Computed values

the Σ3 (110)/(114)[1-10] asymmetric tilt grain boundary in rock-salt TiN
functional: LAK + Landauer transport
remark: the same calculation in r2SCAN missed its lab check on pure metals' clean boundaries
resistance–area product (RA): 1.50 fΩ m²
electron reflection coefficient R (mean), (110) side incidence: 65.7 %
electron reflection coefficient R (mean), (114) side incidence: 64.0 %
areal Landauer conductance: 0.4336 ×10¹⁵ S/m²

ClNa(111) surface in Fm-3m, outermost Cl atom on one side of a stepped slab, thickness 16.2 Å, in-plane cell 7.92 Å × 7.92 Å, cell angle 60°
functional: r²SCAN
remark: may depend on the slab's thickness
Bader effective charge Q: -0.88 e
nearest Cl–Na separation: 2.641 Å

Pt2Si in I4/mmm, substitutional N (N_Si) in the off-centre configuration
functional: r²SCAN
remark: not checked against measurements
defect formation energy relative to the lowest-energy N site at the Pt-rich limit where a native defect becomes spontaneous: 0.43 eV
defect formation energy relative to the lowest-energy N site at the Si-rich limit where a native defect becomes spontaneous: 5.01 eV
formation energy relative to the most stable N site, at the midpoint of the chemical potential range: 2.72 eV

near-interface trivalent silicon (two N back bonds, one O back bond), Si4O5N2 on Si(001), 1.9 Å into the amorphous Si4O5N2 from interface 1, total charge 0, reaction: Si• + NH3 → Si-NH2 + H
functional: HSE06 + transition-state theory with a kT/h prefactor
remark: one path at one site in one model; the bonds that change differ from those named; the released atom ends up bonded, not free; not checked against measurements
log10(k_reverse [s⁻¹]) at 125 °C, incl. ZPE: -1.4
log10(k_reverse [s⁻¹]) at 400 °C, incl. ZPE: 4.7

amorphous Si3N4 with 4.3 NH2 and 4.3 NH per nm², reaction Mo(CO)6 → MoC6O6(NH2)* (in which the surface's Si-N bond parts, with what it took from the surface in brackets) at a full inhibitor layer of methanesulfonic acid (bound by MeSO3H + NH2* → CH3SO3* + NH3; 3.4 per nm²), less one molecule per cell,, 1.16 nm² cell, gas at 10 Pa
functional: transition-state theory on rev-vdW-DF2//r²SCAN+rVV10
remark: not checked against measurements; its edge-sharing tetrahedra may be unusually reactive; one patch of a glass that a learned potential made; the slab has a lower form; with estimated vibrations
log10[k(250 °C)/s⁻¹] for the adsorbed precursor state reacting: -8.0

orthorhombic (oIII, Pca2_1) HfO2 with 6.25% of its oxygen sites left vacant without charge compensation, zero external stress, Hf32O60 periodic cell, one domain, index 1 for the long axis and 3 for the polar axis, pointing along P relative to fluorite
functional: r²SCAN
remark: not checked against measurements
stress-form piezoelectric constant (e33): -1.77 C m⁻²
stress-form piezoelectric constant (e31): -1.49 C m⁻²
stress-form piezoelectric constant (e32): -1.41 C m⁻²
stress-form piezoelectric constant (e15): -0.17 C m⁻²
stress-form piezoelectric constant (e24): 0.68 C m⁻²

α-cristobalite SiO2(101) slab with single (Q3) silanols at a coverage of 4.9 nm⁻², N atom (in C7H15N2, which has no bond to the surface; bonded to H and 2 C; donating an H bond to O; one of 2 alike) of reacted N,N'-dimethyl-2,4-pentanediimine (enamine) (turned into C7H15N2 (with H from the slab, with no bond to the surface)), surface coverage 0.61 nm⁻²
functional: r²SCAN+rVV10
remark: other products may be lower
d(N–H): 1.05 Å
shortest N–C bond length: 1.32 Å
length of the longest nitrogen–carbon bond: 1.45 Å
H···O hydrogen-bond length (as donor): 1.66 Å
height above the topmost non-hydrogen atom of the adsorbate-free surface: 1.4 Å

GaP in F-43m, magnesium on a gallium site at a coherent twin boundary (CTB) on (111), polar rotation twin boundary, defect charge -1, with respect to the same defect in the bulk on the lower-energy side
functional: PBEsol on rescaled r²SCAN geometries (VASP)
remark: not checked against measurements; uncertain by about 0.005 eV from the potential step across the fault
E_site (hexagonal stacking, 1.2 Å from the fault midplane toward the anion face): -0.019 eV
segregation energy in a cubic-stacked layer 2.0 Å from the fault centre towards the cation face: -0.016 eV

a shorted capacitor of wurtzite AlN (0001) between Cu(110) electrodes, 8 cation planes thick, fcc Cu strained to fit the film, abrupt single-domain model, planes counted from the interface that the polarization points away from
functional: r²SCAN+rVV10
remark: not checked against measurements
polar cation–anion off-centring along the film normal in cation layer 1: 0.55 Å
polar cation–anion off-centring along the film normal in cation layer 2: 0.57 Å
polar cation–anion off-centring along the film normal in cation layer 3: 0.57 Å
polar cation–anion off-centring along the film normal in cation layer 4: 0.57 Å
polar cation–anion off-centring along the film normal in cation layer 5: 0.57 Å
polar cation–anion off-centring along the film normal in cation layer 6: 0.57 Å

amorphous 10:1:1 indium-gallium-zinc oxide, O atom (neighbours In at 2.08 Å (which has 3 O), In at 2.16 Å (5 O), In at 2.18 Å (5 O), In at 2.60 Å (6 O); 2.26 Å from the defect) at an O vacancy (charge +1; the missing O was bonded to 3 In; nearest metals In at 1.7 Å, In at 2.1 Å, In at 2.7 Å, In at 3.0 Å and In at 3.5 Å)
functional: r²SCAN
remark: not checked against measurements; a learned potential made the glass; the structure isn't a minimum in HSE06; this form is never the stable one in HSE06
isotropic hyperfine interaction constant of the ¹⁷O nucleus: -35.7 MHz
principal value of A(¹⁷O) with the smallest magnitude: -20.0 MHz
¹⁷O HFC tensor principal value of intermediate magnitude: -20.5 MHz
largest-magnitude principal value of the ¹⁷O hyperfine tensor: -66.5 MHz

aqueous conversion of [Fe(C3H7NO2)(OH)(H2O)4]²⁺ (octahedral, sextet, ligand bound by 1 carboxyl O, protonated at amine N) to [Fe(C3H7NO2)(OH)(H2O)3]²⁺ (trigonal bipyramidal, sextet, ligand bound by 1 carboxyl O, protonated at amine N), balanced by liquid water; ligand, in any protonation state: β-alaninate
functional: ωB97M-V/SMD//B3LYP-D4 with no outer waters
remark: not checked against measurements
standard Gibbs energy change at 25 °C: 13.4 kJ/mol

the reactant complex of the gas-phase oxidative addition W(CO)5 + H2O → WH(OH)(CO)5, singlet
functional: PBE0-D3(BJ)//ωB97X-D3(BJ)
remark: not checked against measurements
enthalpy at 298 K with respect to the infinitely separated reactants: -84.7 kJ/mol

amorphous 1:2:1 indium-gallium-zinc oxide, O atom (bonded to 3 In and 1 Zn; 3.90 Å from the defect) at interstitial H (charge -1; as a hydroxyl; nearest metals In at 2.5 Å, In at 2.6 Å, In at 2.6 Å, Ga at 2.9 Å and In at 3.0 Å)
functional: r²SCAN
remark: such values missed their lab check; a learned potential made the glass; it may ionize in a larger cell; metals trap two of the electrons, and in HSE06 such forms are almost never as stable as charge +1; includes a lasting rearrangement of the glass
nuclear quadrupole coupling constant C_Q of ¹⁷O: -1.50 MHz
EFG asymmetry parameter η: 0.70

Mo(110) slab with a p(2×1) array of O adatoms in threefold-coordinated hollows (½ monolayer), Cl atom (bonded to 3 Mo of the surface) of reacted HfCl4 (split into Cl3Hf (on Mo and O) and Cl (on Mo)), surface coverage 0.89 nm⁻²
functional: r²SCAN ΔSCF on r²SCAN+rVV10 geometries
remark: its lab check passed, but had no case like this; other products may be lower
Cl 2p3/2 core-level binding energy (CLBE, Fermi-level reference, aligned to one measured peak): 198.85 eV

polar orthorhombic (Pca21) Hf0.5Zr0.5O2 with Ba on 3.12% of the cation sites and compensating vacancies on 1.56% of the O sites, (001) film at +2% biaxial strain, one quasi-random Zr16Hf15BaO63 cell, single domain, axis 1 the long one and 3 along the polarization as counted from fluorite
functional: r²SCAN+rVV10
remark: not checked against measurements
elastic stiffness C44: 83 GPa
elastic stiffness C55: 66 GPa
elastic stiffness C66: 97 GPa

extra Ga atom in organosilicate glass (SiCOH) with one methyl group to each Si, charge state q = +2, electron chemical potential at midgap, average over the cells' most stable sites
functional: r²SCAN+rVV10 on r²SCAN geometries
remark: not checked against measurements; the glass is a bond-switching model
heat of solution relative to bulk Ga: 4.99 eV
E_sol (ref. free Ga atom): 1.96 eV

a shorted capacitor of polar (Pca21) Hf0.5Zr0.5O2 (001) between W(110) electrodes, 8 cation planes thick, ordered alloy, bcc W strained to fit the film, abrupt single-domain model, polarization counted from cubic fluorite, with W in place of all the outermost cations and 1 O added for each outermost cation at its top interface
functional: TASK on r²SCAN+rVV10 geometries
remark: not checked against measurements; such voltages were far off in lab checks, mostly with the wrong sign
V_built-in (top-electrode minus bottom-electrode electron barrier, zero electric displacement): 0.15 V

surface reaction Rh(CH2CHCH2)(ads) + H(ads) → Rh(ads) + CH3CHCH2(ads) on Rh(211)
functional: optB88-vdW//rev-vdW-DF2
remark: this method puts whole depositions too far uphill
reaction energy with each species adsorbed separately: 0.26 eV

aqueous cleavage of the Zn-O bond of Zn(OH)(H2O)2-OSn(OH)3 (a cluster model of an oxide of In, Ga, Zn or Sn, such as IGZO or ITO) by F⁻, 3 additional explicit water molecules, 1 M etchant, pathway in which the metal first binds the incoming group
functional: r²SCAN-D4/SMD//B3LYP-D4
remark: this method missed its lab check; includes the metal's uptake of water; the metal may hold too few waters; forms with a further bridge, which can be much lower, were left out
relative Gibbs energy of the pre-reactive complex (25 °C, separated reactants as zero): -74.5 kJ/mol
relative Gibbs energy of TS1 (Zn-F formation, 25 °C, separated reactants taken as zero): -52.1 kJ/mol
Gibbs free energy of the intermediate (bond intact, new non-water ligand on the metal) relative to the separated reactants at 25 °C: -106.9 kJ/mol
G(TS2) − G(separated reactants) for the Zn–O bond-breaking step at 25 °C: -71.4 kJ/mol
G(product complex) − G(separated reactants) at 25 °C: -89.6 kJ/mol

gaseous Ni(vtms)(CO)2, name: dicarbonyl(vinyltrimethylsilane)nickel
functional: ωB97M-V//ωB97X-D3(BJ)
energy of the relaxed cation relative to the cation at the neutral geometry: -0.57 eV
anion relaxation energy (E_relaxed − E_neutral geometry): -0.18 eV

Si, nitrogen–carbon defect pair (N_Si–C_Si), charge -1, C3v symmetry, local vibrational mode: the highest of 2, 2-fold degenerate
functional: RPBE at r²SCAN's lattice
ω_harm (64-site cell, 1 k-point): 777 1/cm

amorphous Al2O3 film surface carrying 7.2 fluorine atoms per nm², reaction Al* + 3 F* + 3 SiBr4(g) → Al vacancy + AlBr3(g) + 3 SiFBr3(g) at a top Al atom (originally bonded to 2 O and 2 F), simulation cell with a 1.11 nm² cross-section parallel to the surface
functional: HSE06-D3(BJ)//r²SCAN+rVV10
remark: r2SCAN+rVV10 missed its lab check on which materials etch; one patch of a glass that a learned potential made; the surface is metastable, as it has a lower form
overall reaction energy, normalised to the number of atoms removed: 2.39 eV

adsorbed oxygen atom on a ruthenium (0001) surface already carrying 1.9 cyclopentadienyl ligands per square nanometer, 1.59 nm² of surface per periodic cell
functional: optB88-vdW//rev-vdW-DF2
remark: the same calculation in rev-vdW-DF2 missed its lab check on clean surfaces; the clean surface's cell may differ in width
shift in adsorption energy vs. the clean surface (positive if weaker): 0.05 eV

amorphous phase of Zn2SiO4, reaction Si-O + H2O → Si-OH + H-O of one molecule with one Si-O bond, single typical site, bond length 1.62 Å, target Si coordination: 4 O, leaving O coordination: 1 Si and 2 Zn, angles to the bond at O: 120°, 141°
functional: r²SCAN+rVV10
remark: barely checked against measurements; a learned potential made the glass; other bonds change too; probably about 0.2 eV too low, to judge by coupled cluster on molecules; the search is unsure in glasses with a metal; the highest of 2 saddles; includes the molecule's move from another atom, where it may react more easily; the attacked bond doesn't fully break
ΔE‡ relative to the molecule's lowest minimum beside the bond: 0.55 eV

the gas-phase dissociative electron attachment e⁻ + SnMe(NH2)3 → SnMe(NH2)2⁻ + NH2
functional: PBE0-D3(BJ)//ωB97X-D3(BJ)
remark: not checked against measurements
thermochemical threshold at 0 K: 1.34 eV

Cu2O(100) model of the Cu native oxide, with 5.6 bridging OH sites per nm², tricarbonyl(trimethylenemethane)ruthenium adsorbed on a full inhibitor layer of ethanol (bound by EtOH + OH* → C2H5O* + H2O; 5.6 per nm²), cell footprint 1.43 nm²
functional: r²SCAN+rVV10
d(H_mol···C_inh), shortest: 2.72 Å
z(Ru, precursor) − z(top heavy atom, undisturbed layer): 3.9 Å
Q_Bader(adsorbate): -0.01 e

vapor-phase ScCl3(CO) splitting into neutral ScCl3 and CO fragments
functional: r²SCAN-D4//ωB97X-D3(BJ)
remark: not checked against measurements
bond dissociation energy D_0: 0.71 eV

SrTiO3 (ilmenite type), at zero stress
functional: LDA
remark: not checked against measurements; the ilmenite-type cell's phonons weren't tested
energy relative to perovskite: 670.6 meV per formula unit

h-BN in P63/mmc, vacancy of B, at the measured lattice, charge -3, atom: N with 3 B at 1.42 to 1.66 Å, 1.9 Å from the defect
functional: PBEsol ΔSCF on r²SCAN geometries
remark: such values missed their lab check
N 1s BE shift vs. pristine crystal: -3.87 eV

PdTlY in P-62m, DFT-r2SCAN optimised crystal structure
functional: HSE06
average Fermi velocity: 5.87 ×10⁵ m/s

self-supporting (110)-cut sheet of orthorhombic HfO2 (polar space group Pmn2_1, No. 31) made up of 5 layers of cations, indices based on a 3.4 × 5.1 × 3.8 Å unit cell, F substituted for 2 O per 47 Å² on each face, 2 F per O removed
functional: r²SCAN+rVV10
remark: not checked against measurements; the k-mesh can miss a band edge
electron affinity from the bulk CBM, averaged over both surfaces: 4.39 eV

AsTa in I4_1md, freestanding 0.67 nm thick membrane with (112) surface orientation, made, 6-atomic-layer slab, asymmetrically terminated, topmost layer Ta, 300 K, J ∥ [11-1]
functional: PBEsol + non-self-consistent spin-orbit coupling on rescaled r²SCAN geometries
remark: not checked against measurements; functionals differ widely on its moments; very sensitive to the Fermi level
conductance per unit width in the ballistic limit: 1.77 G₀/nm
Sharvin conductance per unit cross section GSh/A: 0.204 ×10¹⁵ S/m²
(G_bal/A)/(G_bal/A)_bulk: 8.82
conductivity relative to bulk at the same constant relaxation time: 4.78